Simulation summary

As measured, HfSiO4 (hafnon (zircon structure), I41/amd) has a formation enthalpy of -2050.6 kJ/mol (298 K, drop solution calorimetry). SevenNet-0 (machine-learned potential) gives orthorhombic hafnium orthosilicate (No. 20) a formation energy of -3.07 eV atom⁻¹.

PBE+D3(BJ) gives AuGaS2 (P-6m2) a formation energy of -0.07 eV atom⁻¹.

rev-vdW-DF2 gives rhombohedral SnGe$_5$N$_8$ (No. 166) a formation energy of 0.04 eV atom⁻¹.

DFT (LDA) predicts that monoclinic Fe$_2$CoPt (No. 10) (remark: doubtful: it includes the strain energy of another functional's geometry) has a formation energy of 0.08 eV atom⁻¹.

As measured, MnMoO4 (C2/m) has a formation enthalpy of -284.8 kcal/mol (298 K, solution calorimetry). PBE+U predicts that wolframite-type manganese molybdate (No. 13) has a formation energy of -2.12 eV atom⁻¹.

DFT-PBE gives La2CuVS6 (Fm-3m) (remark: doubtful: it includes the strain energy of another functional's geometry) a formation energy of -1.11 eV atom⁻¹.

MACE-MPA-0 (machine-learned potential) predicts that trigonal LuTiTeO$_6$ (No. 149) has a formation energy of -2.55 eV atom⁻¹.

DFT-PBE gives cubic ZrOTe (No. 216) a formation energy of -0.80 eV atom⁻¹.

PET-OMAD-S (machine-learned potential) gives orthorhombic HfWSi (No. 46) a formation energy of -0.48 eV atom⁻¹.

WC gives tetragonal Ru$_2$GeSi (No. 123) (remark: doubtful: it includes the strain energy of another functional's geometry) a formation energy of -0.44 eV atom⁻¹.

r²SCAN+D3(BJ) gives hexagonal B$_4$N$_3$P (No. 187) (remark: doubtful) a formation energy of -0.36 eV atom⁻¹.

DFT-PBEsol gives tetragonal PtHg$_3$Se$_3$Te (No. 123) a formation energy of -0.04 eV atom⁻¹.

DFT-r2SCAN gives IrWO5 (Amm2) a formation energy of -1.49 eV atom⁻¹.

DFT-r2SCAN gives tetragonal TiGaAl$_2$Sb$_4$ (No. 115) a formation energy of -0.15 eV atom⁻¹.

DFT-PBE gives orthorhombic TaWN$_2$ (No. 25) a formation energy of -0.62 eV atom⁻¹.

AM05 predicts that trigonal InGa$_3$N$_3$As (No. 156) has a formation energy of -0.21 eV atom⁻¹.